Computed values

| compound | system | method | remark | Bader charge of the attacked As [e] | Bader charge of the leaving As [e] |
|---|---|---|---|---|---|
| As2Se3 in non-crystalline form | reaction As-As + H2 → As-H + H-As of one molecule with one As-As bond, at one 2.54 Å bond picked as typical, with the attacked As bonded to 2 Se and 1 As, and the leaving As to 2 Se and 1 As at angles of 86° and 96° to the bond, before the molecule comes | r2SCAN+rVV10 | a learned potential made the glass | 0.36 | 0.36 |